DFT results

r2SCAN on HSE06 geometries predicts that Ge on Si's site next to interstitial H in 4H-SiC (P63mc) (4H polytype, charge 0, spin 1/2, on the quasi-cubic site of Si, about Cs symmetry, nucleus: Ge with 4 C at 1.95 to 1.96 Å, part of the defect, 2.5 Å from the atom with the most spin) (remark: this charge is never the stable one; the isotropic part lacks core polarization) has a ⁷³Ge isotropic HF parameter a of -6.00 MHz and a b(⁷³Ge) (hyperfine tensor with A∥ = a + 2b) of -0.39 MHz.

PBEsol on HSE06 geometries predicts that a vacancy on the Ge sublattice complexed with a vacancy on the Si sublattice in zinc-blende Si0.5Ge0.5 (an ordered alloy, charge -1, spin 1/2, about C1 symmetry, nucleus: Ge with 3 Si at 2.39 to 2.41 Å, with the most spin) (remark: the ground state is unsure; sensitive to the k-mesh; rough, as it's sensitive to the k-mesh; the isotropic part lacks core polarization) has a ⁷³Ge isotropic HF parameter a of -39.3 MHz and a b(⁷³Ge) (hyperfine tensor with A∥ = a + 2b) of -4.55 MHz.

r2SCAN on HSE06 geometries predicts that a Ge-on-Si substitution complexed with a vacancy on the O sublattice in low quartz (silicon(IV) oxide) (charge -1, spin 1/2, about C1 symmetry, nucleus: Ge with 3 O at 1.84 to 1.87 Å and 1 Si at 2.62 Å, part of the defect and with the most spin) (remark: a lower, rearranged state exists; the isotropic part lacks core polarization) has a ⁷³Ge isotropic HF parameter a of -482 MHz and a b(⁷³Ge) (hyperfine tensor with A∥ = a + 2b) of -11.1 MHz.

hybrid DFT (HSE06) gives a vacancy of Ge in diamond-cubic Ge (Fd-3m) (at the measured lattice, charge -1, spin 1/2, about Cs symmetry, nucleus: Ge with 4 Ge at 2.45 to 2.47 Å, 4.21 Å from the atom with the most spin) (remark: probably depends on the cell's size; sensitive to the k-mesh; rough, as it's sensitive to the k-mesh; the isotropic part lacks core polarization) a ⁷³Ge isotropic HF parameter a of -9.55 MHz and a b(⁷³Ge) (hyperfine tensor with A∥ = a + 2b) of -2.14 MHz.

hybrid DFT (HSE06) predicts that a vacancy of O next to interstitial H in alpha-quartz GeO2 (P3121) (charge 0, spin 1/2, about C1 symmetry, nucleus: Ge with 3 O at 1.78 to 2.17 Å, 2.78 Å from the atom with the most spin) (remark: this charge is never the stable one; the isotropic part lacks core polarization) has a ⁷³Ge isotropic HF parameter a of -623 MHz and a b(⁷³Ge) (hyperfine tensor with A∥ = a + 2b) of -2.81 MHz.

hybrid DFT (HSE06) gives Ge at a substitutional site complexed with Zn at a substitutional site in diamond cubic elemental silicon (charge -1, spin 1/2, about Cs symmetry, nucleus: Ge with 3 Si at 2.38 to 2.39 Å and 1 Zn at 2.55 Å, part of the defect and with the most spin) (remark: sensitive to the k-mesh; the isotropic part lacks core polarization) a ⁷³Ge isotropic HF parameter a of -55.9 MHz and a b(⁷³Ge) (hyperfine tensor with A∥ = a + 2b) of -18.4 MHz.

DD-PBE0 on HSE06 geometries predicts that Ge on Si's site next to a vacancy of N in beta-Si3N4 (P63/m) (charge -2, spin 1/2, on the N site with 3 Si at a mean 1.74 Å, about Cs symmetry, nucleus: Ge with 3 N at 2.01 to 2.15 Å and 2 Si at 2.43 Å, part of the defect and with the most spin) (remark: the isotropic part lacks core polarization) has a ⁷³Ge isotropic HF parameter a of -528 MHz and a b(⁷³Ge) (hyperfine tensor with A∥ = a + 2b) of -10.4 MHz.

r2SCAN on HSE06 geometries predicts that a Ge-on-N substitution in w-aluminium nitride (charge 0, spin 1/2, about C1 symmetry, nucleus: Ge with 4 Al at 2.24 to 2.28 Å, part of the defect and with the most spin) (remark: the isotropic part lacks core polarization) has a ⁷³Ge isotropic HF parameter a of 16.4 MHz and a b(⁷³Ge) (hyperfine tensor with A∥ = a + 2b) of -32.2 MHz.

PBEsol on HSE06 geometries gives Ge on Al's site next to interstitial H in α-Al2O3 (R-3c) (charge -1, spin 1/2, about C3 symmetry, nucleus: Ge with 1 H at 1.48 Å and 3 O at 1.95 Å, part of the defect and with the most spin) (remark: the isotropic part lacks core polarization) a ⁷³Ge isotropic HF parameter a of -1061 MHz and a b(⁷³Ge) (hyperfine tensor with A∥ = a + 2b) of -15.2 MHz.